{"formula": "Ga-Zn-O in the amorphous phase (Ga:Zn at. ratio 1:1)", "case": "O atom (bonded to 1 Ga and 2 Zn; 3.14 Å from the defect) at an O vacancy (charge 0; the missing O was bonded to 1 Ga and 3 Zn; nearest metals Zn at 1.6 Å, Zn at 1.6 Å, Zn at 1.9 Å, Ga at 2.2 Å and Ga at 3.2 Å)", "xc": "DFT-r2SCAN", "remark": "such values missed their lab check; a learned potential made the glass", "¹⁷O QCC (C_Q) [MHz]": 5.19, "quadrupolar asymmetry": 0.69}